Within DFT-r2SCAN, AgGa(SO4)2 [C2/m] is found to have an elastic tensor component C11 of 110 GPa, an elastic tensor component C12 of 57.4 GPa, an elastic tensor component C13 of 28.8 GPa, an elastic tensor component C22 of 198 GPa, an elastic tensor component C23 of 43.7 GPa and an elastic tensor component C33 of 72.8 GPa.
Within r²SCAN+rVV10, Sr2HgSbP [#36] is found to have an effective mass of holes in the a direction of 0.18 m0, a hole eff. mass (c direction) of 1.3 m0 and an effective hole mass parallel to b of 2.1 m0.
Within DFT-r2SCAN, Ba3Au2Zn3 [#63] is found to have an unscreened Drude plasma energy of 2.71 eV, a minimum principal-axis bare plasma energy ħω_p,min of 1.99 eV, a lowest bulk plasmon energy of 7.82 eV, a localised surface plasmon Q factor (−ε1/ε2) for 633 nm light of 0.89, an opaque-surface solar absorptance α_sol of 35 % and a visible transmittance T_vis at a film thickness of 10 nm of 43 %.
Cu2PdIn [#216] was studied in DFT-r2SCAN, where its closest Cu–Cu contact distance equals 2.67 angstrom, its NN Cu–In separation equals 2.67 angstrom and its NN Cu–Pd separation equals 2.67 angstrom.
Within r²SCAN+rVV10, FrAuPo [Pmma] is found to have an atomic volume of 41.7 A^3/atom.
CdRhPuO6 [#163] was studied in DFT-HSE06, where its calculated minimum direct energy gap equals 1.79 eV.
Within DFT-r2SCAN, NaCoTiSe3 [#11] is found to have a mean Na Bader volume of 10.0 Å3, a mean Co Bader volume of 12.9 Å3, a mean Ti Bader volume of 9.8 Å3 and a mean Se Bader volume of 31.0 Å3.
Na2LiTlCl6 [#146] was studied in DFT-HSE06, where its calculated band-gap energy equals 3.83 eV.
Within DFT-r2SCAN, ytterbium phosphide [#225] is found to have an interband ε2 at 0.5 eV of 26, an interband ε2 at 0.75 eV of 19, an interband ε2 at 1 eV of 21, an interband ε2 at 1.25 eV of 9.6, an interband ε2 at 1.5 eV of 6.9 and an interband ε2 at 2 eV of 5.7.
Y3Pd4Ga2 [#12] was studied in DFT-r2SCAN, where its elastic tensor component C44 equals 18.3 GPa, its elastic tensor component C55 equals 33.0 GPa, its elastic tensor component C66 equals 26.6 GPa, its elastic tensor component C15 equals -11.9 GPa, its elastic tensor component C25 equals -23.4 GPa and its elastic tensor component C35 equals -7.4 GPa.
Within DFT-r2SCAN, SrCo2Si [#194] is found to have an electronic density of states at the Fermi level N(EF) of 0.23 per eV per atom.
Within r²SCAN+rVV10, Ta3S2 [#139] is found to have a tantalum 5d density of states at the Fermi energy per eV per tantalum atom of 0.48 and a sulfur 3p density of states at the Fermi energy per eV per sulfur atom of 0.094.
Ag2HgSnTeSe3 [Cm] was studied in r²SCAN+rVV10, where its elastic tensor component C11 equals 65.5 GPa, its elastic tensor component C12 equals 24.0 GPa, its elastic tensor component C13 equals 37.1 GPa, its elastic tensor component C22 equals 55.1 GPa, its elastic tensor component C23 equals 33.3 GPa and its elastic tensor component C33 equals 49.5 GPa.
Within DFT-r2SCAN, SrPtAl4 [#63] is found to have a shear modulus μ of 53.3 GPa, an E of 129 GPa, a Poisson's coefficient ν of 0.21, a calculated density of 5.45 g/cm^3, an inverse volume compressibility of 74.2 GPa and an elastic anisotropy (universal index) of 0.28.
Within r²SCAN+rVV10, Ba3InSe4Cl [I4/mcm] is found to have a bulk modulus B of 39 GPa.
Within DFT-r2SCAN, Ca2RhIr4B4 [#69] is found to have a NN Ir–B separation of 2.11 angstrom, a NN Rh–B separation of 2.16 angstrom and a NN Ca–B separation of 3.02 angstrom.